Computed values

According to HSE03, Rb₃YI₆ (space group R3̄) (remark: doubtful) has a hole mass (harmonic mean over directions) of 1.047 m_e.